Computed values

Within r2SCAN + T-matrix and Boltzmann transport, B on Si's site in 4H-SiC (space group P63mc) (4H polytype, hexagonal (h) Si site, charge -1, no free-carrier scattering, 1e20 defects/cm³, averaged over directions) (remark: this method missed its lab check on dopants that give free carriers; the defect's scattering is probably a little low) is found to have a reduction of the lattice thermal conductivity at 300 K of 15 % and an added thermal resistivity at 300 K of 0.42 m K/kW.